Simulation summary

PBEsol gives a pair made of a substitutional P dopant and a substitutional As dopant in germanium (Ge) (at the measured lattice, charge 0, C3v symmetry) a mean P–Ge distance over 3 neighbors of the defect P atom in a 64-site cell with one k-point of 2.344 Å.